Computed values

Task: estimate the DFT-PBEsol result for S substituting for Cu at the Σ5 (210)[001] symmetric tilt grain boundary in fcc Cu (one S atom per 0.14 nm² of boundary, pulled along its normal at 0 K with the lateral lattice held, 30-site bicrystal 3.6 Å across at its narrowest with boundaries 12 Å apart, strain counted from the clean bicrystal's length, tension positive) (remark: a rearranged structure's, as it has already given way in part).
Answer: normal stress (at 7.5% strain) 6.7 GPa, normal stress (at 12% strain) 7.3 GPa, normal stress (at 15% strain) 10.3 GPa and normal stress (at 18% strain) 12.4 GPa